When a C atom (bonded to 3 H and Al; C-Al 1.96 Å) of intact adsorbed AlMe2Cl on α-cristobalite SiO2(101) surface with 4.9 single silanol groups per nm² (coverage 0.61 per nm²) is calculated with r2SCAN+rVV10, the min. C-H bond distance is 1.09 angstrom, the maximum bond distance r_max(C–H) is 1.10 angstrom and the height h above the top non-H atom of the adsorbate-free slab is 1.6 angstrom. We ran r2SCAN+rVV10 on a C atom (bonded to 3 H and In; C-In 2.22 Å) of intact adsorbed InMe3 on Mo(110), with half a layer of O in threefold hollows (2×1) (coverage 0.89 per nm²) (remark: at best metastable, as a reacted form is lower) and found that its min. C-H bond distance is 1.09 angstrom, its maximum bond distance r_max(C–H) is 1.12 angstrom and its height h above the top non-H atom of the adsorbate-free slab is 1.9 angstrom.